Computed values

| Compound | Space group | System | Functional | Remark | Result | observed |
|---|---|---|---|---|---|---|
| HfNbS₄ | P-3m1 | - | MS1 | - | electronic density of states near the Fermi level (within about 0.4 eV) 0.341 states/eV per atom | - |
| MnPd | P4/mmm | - | PBEsol | - | electronic density of states near the Fermi level (within about 0.4 eV) 0.517 states/eV per atom; highest spin moment of any atom 3.662 μB | MnPd (CuAuI type, P4/mmm): ordered moment = 4.4 μB (for Mn, 298 K, neutron diffraction) |
| Mg₂Pd₃Pt₉Sc₂ | Cm | Cm ordering, 33% unlike pairs | PBEsol | - | electronic density of states near the Fermi level (within about 0.4 eV) 0.750 states/eV per atom; ΔE relative to the I4/mmm configuration 4.808 meV atom⁻¹ | - |
| CdCoFe₁₄ | Cmmm | - | mBEEF | - | electronic density of states near the Fermi level (within about 0.4 eV) 0.739 states/eV per atom; degree of spin polarisation around EF -61.28 %; highest spin moment of any atom 2.756 μB | - |
| Ca₃FeNb₂O₉ | P-3m1 | at p = 3 GPa | LDA | doubtful: the run may have ended in a false, metastable or unconverged electronic or spin state | electronic density of states near the Fermi level (within about 0.4 eV) 0.180 states/eV per atom; degree of spin polarisation around EF -61.25 %; highest spin moment of any atom 3.556 μB | - |
| Y3Rh2ZnAu2 | Ama2 | +3% shear strain between [100] and [001] | r²SCAN | - | electronic density of states near the Fermi level (within about 0.4 eV) 0.559 states/eV per atom; total energy per atom referenced to zero strain 2.495 meV atom⁻¹; stress in shear 1.283 GPa | - |
| HfZr2S2Te3Se | Cm | Cm order with 38% unlike pairs | rVV10 | - | electronic density of states near the Fermi level (within about 0.4 eV) 0.276 states/eV per atom; energy per atom referenced to the Cm-ordered phase with 44% unlike pairs -9.599 meV atom⁻¹ | - |
| GaU | P-6m2 | - | r²SCAN | - | electronic density of states near the Fermi level (within about 0.4 eV) 1.305 states/eV per atom; degree of spin polarisation around EF 32.57 % | - |
| Mo₂NbTa₃ | I4/mmm | (001) biaxial strain, ε = +1% | MS2 | - | electronic density of states near the Fermi level (within about 0.4 eV) 1.021 states/eV per atom | - |
| CrN₆Nb₅ | C2/m | - | r²SCAN | not the ground state | electronic density of states near the Fermi level (within about 0.4 eV) 0.434 states/eV per atom; degree of spin polarisation around EF 11.85 %; highest spin moment of any atom 2.714 μB | - |
| RhSn4 | P3121 | at 0.5 GPa | HSE06 | - | electronic density of states near the Fermi level (within about 0.4 eV) 0.245 states/eV per atom | - |
| IrO₄W | I4₁md | - | AM05 | - | electronic density of states near the Fermi level (within about 0.4 eV) 0.465 states/eV per atom | - |